First-principles data

Calculations on tetragonal IrCoSi in P4/nmm with DFT (PBEsol) yield an electronic density of states near the Fermi level (within about 0.4 eV) of 1.132 states/eV per atom.